Calculated properties

1. single Pt adatom on Ru(0001) with both in-plane lattice constants reduced by 1.5%: GGA-PBEsol (remark: the same calculation in r2SCAN+rVV10 missed its lab check on metal adatoms) adsorption energy from the free atom (negative if bound) -5.760 eV
2. Pt adatom on bare RuO2(110): rev-vdW-DF2 (remark: the same calculation in r2SCAN+rVV10 missed its lab check on metal adatoms) adsorption energy from the free atom (negative if bound) -3.536 eV
3. one adsorbed Bi atom on an W(100) substrate: r2SCAN+rVV10 (remark: this method missed its lab check on metal adatoms; the program warned about an electronic state; the slab's magnetism may be an artefact) adsorption energy from the free atom (negative if bound) -4.963 eV
4. one adsorbed Rh atom on an Hf(0001) substrate: RPBE (remark: the same calculation in r2SCAN+rVV10 missed its lab check on metal adatoms; the slab's magnetism may be an artefact) adsorption energy from the free atom (negative if bound) -6.306 eV